DFT results

HSE gives a pair made of a gallium vacancy defect and oxygen substituting for arsenic ($\mathrm{Vac_{Ga}}$–$\mathrm{O_{As}}$) in zinc-blende GaAs (charge -1, spin 1/2, about Cs symmetry, nucleus: As with 3 Ga at 2.43 to 2.47 Å, with the most spin, mean of 2 alike) (remark: the isotropic part lacks core polarization; in a test radical the isotropic part was over 25% off the all-electron value) an isotropic ⁷⁵As hyperfine coupling a of 415 MHz and an axial ⁷⁵As hyperfine coupling b (A∥ = a + 2b) of 91.3 MHz.